LaAlGe (space group P6_3/mmc), strontium at the lanthanum position (site 1 of 2), on 1 of 12 sublattice sites; DFT (r2SCAN); DOS within ~0.4 eV of EF 0.347 states/eV per atom
MgW2O6 (space group Pmn2_1), strontium at the magnesium position, on 1 of 4 sublattice sites; OFR2; DOS within ~0.4 eV of EF 0.281 states/eV per atom
CaAu4Al8 (space group I4/mmm); HLE17; DOS within ~0.4 eV of EF 0.309 states/eV per atom
IrSn (space group P-3m1); DFT (r2SCAN); DOS within ~0.4 eV of EF 0.387 states/eV per atom
AuLi4 (space group I4/m); HSEsol+SOC; DOS within ~0.4 eV of EF 0.295 states/eV per atom
C15 ZrMo2 (space group Fd-3m), Ta substituting for Zr, 1 in 8; rev-vdW-DF2; DOS within ~0.4 eV of EF 0.645 states/eV per atom
Hf3Zr3TiN8 (space group R-3m), neutral nitrogen vacancy (6-fold site), supercell of 60 atoms; DFT (PBEsol) (remark: doubtful); DOS within ~0.4 eV of EF 0.229 states/eV per atom
Cu4SnSb (space group F-43m), As substituting for Sn, 1 in 4; DFT (r2SCAN); DOS within ~0.4 eV of EF 0.335 states/eV per atom
Sn3TeSe3 (space group P21/m); hybrid DFT (HSE06); DOS within ~0.4 eV of EF 0.293 states/eV per atom
BaAgZn2 (space group R3m), neutral Zn-on-Ag antisite, 32-atom cell; optB88-vdW; DOS within ~0.4 eV of EF 0.613 states/eV per atom
V5Cr (space group Cmmm), Mn substituting for V (site 2 of 3), 20% Mn; M11-L; DOS within ~0.4 eV of EF 0.991 states/eV per atom
MgYCu2 (space group Fm-3m); DFT (PBEsol) (remark: doubtful: the k-mesh, or the interpolation on it, may be too coarse); DOS within ~0.4 eV of EF 0.676 states/eV per atom